Computed values

indium gallium oxide (amorphous, 1 In per 5 Ga), Ga atom (bonded to 4 O; 3.44 Å from the defect) (the higher in coupling of 2 such) at an O vacancy with one H 2.2 Å away (charge -1; as H on metal; the missing O was bonded to 3 Ga; the metals nearest to the vacant site are Ga at 1.5 Å, Ga at 1.6 Å, Ga at 2.2 Å, In at 3.2 Å and Ga at 3.4 Å) by HSE06 on r²SCAN geometries (remark: such values missed their lab check; a learned potential made the glass; metals trap two of the electrons, and in HSE06 such forms are almost never as stable as charge +1) → ⁷¹Ga quadrupole coupling C_Q (eQV_zz/h) 11.5 MHz